DFT (r2SCAN) run on Ti3SiC2 in P63/mmc, vacancy-assisted Ir migration, Si-site substitutional–vacancy pair, vacancy also on the Si site (remark: not checked against measurements; the host rearranges differently round the pair and the lone vacancy) finished: solute-vacancy binding energy (positive if they attract) = 0.07 eV
G₀W₀@r²SCAN + r²SCAN relaxation energies run on rhombohedral YOF, Se_F center (remark: an unsure finite-size correction; the host's gap may be too narrow; not converged with the cell's size; not checked against measurements) finished: transition level above valence band (+5/+3) = 2.04 eV, transition level above valence band (+3/+1) = 2.13 eV
ωB97M-V/SMD//B3LYP-D4 run on Si(OH)2F-OSi(OH)3 cluster model of SiO2 at the second transition state of Si–O cleavage by F⁻(aq), no further explicit waters, etchant at 1 mol/L, associative path; at this point: Si-O breaks and H transfer finished: Si-O Wiberg bond order (bond to the leaving group) = 0.15, intrinsic atomic orbital charge on the central Si = 2.02 e, intrinsic atomic orbital charge on the leaving O = -1.13 e
r²SCAN with a full core hole run on amorphous InGaZnO4 quenched at 3 K/ps, O atom (neighbours Ga at 1.85 Å (which has 5 O), Zn at 1.92 Å (4 O), In at 2.22 Å (6 O)), non-defective cell, melt-quench realization 5, spectrum broadened by 1 eV, photon energies calibrated using the experimental ZnO peak (remark: not checked against measurements; a learned potential made the glass) finished: peak cross-section of the O K-edge absorption (1st of 3 peaks) = 1.42 Mb, peak cross-section of the O K-edge absorption (2nd of 3 peaks) = 0.77 Mb, peak cross-section of the O K-edge absorption (3rd of 3 peaks) = 0.44 Mb
rev-vdW-DF2 with HSE06 band edges run on Aurivillius-phase SrBi2Ta2O9 in Cmc21, interstitial Pt, with the pure elements as reservoirs (remark: a lower state may be missing; not checked against measurements) finished: formation energy with Fermi level in mid gap = 1.73 eV, most stable charge with Fermi level in mid gap = 2 e
rev-vdW-DF2 run on anatase-type TiO2 with a clean exposed (101) plane, ordered monolayer of C6H6O (R-OH → RO* + H*, R = phenyl, H* on a surface anion), 3.45 molecules/nm², 2 per cell (remark: this kind of calculation missed its lab check; such changes were mostly too negative) finished: change in work function on coating (the step in the vacuum level, with no band bending) = -1.16 eV
LAK on r²SCAN geometries run on amorphous InZnO_x (In/Zn = 1/3), In atom (bonded to 5 O; to 6 O without the defect; 2.65 Å from the defect) at an O vacancy (charge +2; the missing O was bonded to 1 In and 3 Zn; nearest metals Zn at 2.2 Å, Zn at 2.4 Å, Zn at 2.4 Å, In at 2.6 Å and Zn at 3.1 Å) (remark: such values missed their lab check, which had only other elements; a learned potential made the glass) finished: quadrupole coupling C_Q of ¹¹⁵In = 139 MHz
r²SCAN+rVV10 run on YF3(010) with a single YF3 unit added, reaction Y(CH3)2* + F* + CH4(g) → Y(CH3)3* + HF(g) at the added Y atom (originally bonded to 6 F), surface unit cell of 1.66 nm² (remark: not checked against measurements) finished: reaction energy of the ligand's uptake = 3.26 eV
binary-encounter-Bethe (BEB) theory on Hartree-Fock orbitals with an ωB97M-V threshold run on gaseous Ge(MeCp)2, name: bis(methylcyclopentadienyl)germanium (remark: not checked against measurements) finished: total electron-impact ionization cross section at 50 eV = 29.7 Å², total electron-impact ionization cross section at 70 eV = 31.0 Å², total electron-impact ionization cross section at 100 eV = 29.8 Å², total electron-impact ionization cross section at 200 eV = 23.2 Å², total electron-impact ionization cross section at 500 eV = 13.4 Å², total electron-impact ionization cross section at 1000 eV = 8.09 Å²
HISS run on interstitial Si near the interface of SiO2 on Si(001) (model 3), bonded to 4 Si (charge +2) or 4 Si (charge -1), 5.4 Å into Si from interface 1 (remark: one site in one model; a metastable level in HSE06; its depth differs with its charge; the same calculation in HSE06 missed its lab check) finished: transition level above valence band of Si (+2/+1) = 0.74 eV
HSE06 on r²SCAN geometries run on amorphous InZnO_x (In/Zn = 1/5), O atom (bonded to 1 In and 3 Zn; 3.69 Å from the defect) at interstitial H (charge -1; as a hydroxyl; nearest metals Zn at 2.4 Å, Zn at 2.4 Å, Zn at 2.7 Å, Zn at 2.7 Å and Zn at 3.0 Å) (remark: such values missed their lab check; a learned potential made the glass; it may ionize in a larger cell; metals trap two of the electrons, and in HSE06 such forms are almost never as stable as charge +1; includes a lasting rearrangement of the glass) finished: quadrupole coupling C_Q of ¹⁷O = 3.71 MHz
CCSD(T)//ωB97X-D3(BJ) run on gas-phase ion-pair formation e⁻ + YCl2(OtBu) → YCl(OtBu)⁺ + Cl⁻ + e⁻ (remark: not checked against measurements) finished: thermochemical threshold energy at 0 K = 7.68 eV
r²SCAN-D4//ωB97X-D3(BJ) run on the gas-phase ligand exchange In(CH3)3 + BBr3 → In(CH3)2Br + BBr2CH3 (remark: not checked against measurements) finished: activation enthalpy at 298 K (from separated reactants, singlet path) = 11.0 kJ/mol
ωB97M-V//r²SCAN+rVV10 run on H-terminated Ge(001)-(2×1) except at the reaction site, reaction SiCl3* + H* → SiCl2* + HCl(g) (elimination from an adsorbed fragment; the group's Cl leaves with the other site's H, and its Si atom bonds to that site) at the two atoms of one dimer (Ge-SiCl3 and Ge-H), surface cell area 2.56 nm² (remark: not checked against measurements) finished: activation barrier = 3.12 eV, reverse barrier (from the adsorbed products) = 1.03 eV
PBE0-D3(BJ)//ωB97X-D3(BJ) run on gas-phase dissociative electron attachment e⁻ + CoCp(CO)(NCMe) → CoCp(NCMe)⁻ + CO, NCMe: acetonitrile (remark: not checked against measurements; a ground state's spin is unsure) finished: thermochemical threshold energy at 0 K = 0.17 eV
detailed balance with unit sticking on r²SCAN+rVV10//rev-vdW-DF2 run on Al(MeCp) adsorbed on Al-terminated D023-ZrAl3(110) (remark: the same calculation in rev-vdW-DF2 missed its lab check on binding energies) finished: log10 of the desorption rate constant in s⁻¹ (200 °C) = -5.8, log10 of the desorption rate constant in s⁻¹ (300 °C) = -1.9, log10 of the desorption rate constant in s⁻¹ (400 °C) = 0.9
r²SCAN on r²SCAN+rVV10 geometries run on bare GaN(10-10), reacted GeH4 (split into GeH3 (on N) and H (on Ga)), coverage 1.01 per nm² (remark: other products may be lower) finished: shift of the vacuum level by the adsorbate (relative to the adsorbate-free surface) = -0.28 eV
binary-encounter-Bethe (BEB) theory on G0W0 levels//ωB97X-D3(BJ) run on gaseous MoCl3(OEt), name: trichloro(ethoxo)molybdenum (remark: not checked against measurements) finished: peak total electron-impact ionization cross section = 22.5 Å², electron energy at the peak of the ionization cross section = 73 eV
r²SCAN+rVV10 with HSE06 band edges run on ordered Ga0.5Al0.5Sb in P-4m2, Nb_Ga center, ordered phase of the alloy (remark: a charge may not be stable) finished: highest stable charge = 1 e, lowest stable charge = 0.00 e
hybrid DFT (HSE06) run on HfO2 in Pca21, (N_O–Al_Hf) defect complex, charge +3, spin 1/2, on the O site with 3 Hf at a mean 2.10 Å, about C1 symmetry, nucleus: Al with 4 O at 1.79 to 1.89 Å, 1 N at 1.95 Å and 2 Hf at 2.89 to 2.91 Å, part of the defect, 1.95 Å from the atom with the most spin (remark: the electron may be partly the host's own) finished: quadrupole coupling eQVzz/h of ²⁷Al = 13.1 MHz, field-gradient asymmetry η = 0.70, net spin on the atom (in its Voronoi cell) = 0.017 electrons, net s spin on the atom (in its PAW sphere) = 0.004 electrons, net p spin on the atom (in its PAW sphere) = 0.008 electrons, net d spin on the atom (in its PAW sphere) = 0.005 electrons
DFT (r2SCAN) run on NiSi in Pnma, C interstitial migration, highest saddle point on the [100] migration path, C adjacent to 2 Ni and 4 Si (remark: rough, from a coarse k-mesh) finished: relaxation volume = 10.4 Å³
rev-vdW-DF2 run on surface reaction Co(CO)3(NO)(a) → Co(CO)3(a) + NO(a) on Si-terminated CoSi2(111) with H preadsorbed at 8.1 atoms nm⁻², 1.12 nm² surface supercell (remark: this method missed its lab check on clean surfaces' barriers; counts from the reactant's rearranged layer; the top may be too high, as its layer is in a higher form than the reactant's; the clean surface's value is doubtful; DFT didn't follow the whole path; it binds differently on the clean surface) finished: energy of the transition state less that on the clean surface, both relative to the gas = -0.13 eV
HSE06 ΔSCF run on amorphous Al2O3 on β-Ga2O3(-201), O atom (bonded to 3 Al at 1.80 to 1.90 Å; 2.9 Å from the defect's centre; 4.5 Å into the amorphous Al2O3 from the interface) at an O vacancy (charge 0; 1.9 Å into the amorphous Al2O3 from the interface) in a stack (remark: atoms' shifts narrowly missed their lab check; one small model of the interface; the glass has partly ordered; includes this model's interface dipole) finished: core-level O 1s binding-energy shift (relative to the mean line inside the β-Ga2O3 without the defect) = -0.98 eV
ωB97X-D3(BJ) run on gas-phase abstraction reaction of PtF6 with SiCl3 to give PtF5 and SiCl3F finished: reaction entropy at 298 K and 1 bar = 13.2 J/(mol K), zero-point contribution to the reaction enthalpy = 0.6 kJ/mol